Computed values

According to PBE+U, MgGd4Ru (F-43m) has a net magnetic moment of 5.02 μB per atom.